amorphous Ga-Zn-O with Ga:Zn = 1:5, O atom (neighbours Ga at 1.79 Å (which has 4 O), Zn at 1.92 Å (4 O), Zn at 1.93 Å (4 O)), undefected host, quenched structure no. 2, broadening width 1 eV, energies corrected to reproduce the experimental peak in ZnO / LAK with a full core hole on r2SCAN geometries (remark: not checked against measurements; a learned potential made the glass) / O K-edge absorption cross section at the 1st of 2 peaks: 1.05 Mb / O K-edge XANES peak height (absolute cross section, 2nd of 2 peaks): 0.43 Mb
amorphous In-Ga-O with In:Ga = 2:1, O atom (of a hydroxyl; neighbours Ga at 1.86 Å (which has 5 O), In at 2.16 Å (5 O); H at 1.026 Å; 1.03 Å from the defect) at interstitial H (charge +1; as a hydroxyl; nearest metals In at 2.3 Å, Ga at 2.4 Å, Ga at 2.7 Å, In at 3.0 Å and In at 3.2 Å), convolved with a 1 eV broadening function, energies calibrated on the observed peak of ZnO / LAK with a full core hole on r2SCAN geometries (remark: not checked against measurements; a learned potential made the glass) / O K-edge absorption cross section at the 1st of 2 peaks: 0.71 Mb / O K-edge XANES peak height (absolute cross section, 2nd of 2 peaks): 1.54 Mb
amorphous InGaZnO4 with a low mass density of 5.24 g cm⁻³, O atom (neighbours Ga at 1.81 Å (which has 4 O), Zn at 1.90 Å (4 O), Zn at 1.95 Å (4 O)), undefected host, quenched structure no. 6, broadening width 1 eV, energies corrected to reproduce the experimental peak in ZnO / r2SCAN with half a core hole (remark: not checked against measurements; a learned potential made the glass) / O K-edge absorption cross section at the 1st of 3 peaks: 1.12 Mb / O K-edge XANES peak height (absolute cross section, 2nd of 3 peaks): 0.78 Mb / σ_peak (O K-edge XAS, peak 3 of 3): 0.69 Mb
amorphous Ga-Zn oxide (Ga:Zn = 5:1), O atom (neighbours Ga at 1.83 Å (which has 4 O), Zn at 1.91 Å (4 O), Ga at 1.91 Å (5 O)), defect-free, quenched sample 3, 1 eV broadening, energy scale calibrated to ZnO's measured peak / r2SCAN with a full core hole (remark: not checked against measurements; a learned potential made the glass) / O K-edge absorption cross section at the 1st of 3 peaks: 1.01 Mb / O K-edge XANES peak height (absolute cross section, 2nd of 3 peaks): 0.58 Mb / σ_peak (O K-edge XAS, peak 3 of 3): 0.51 Mb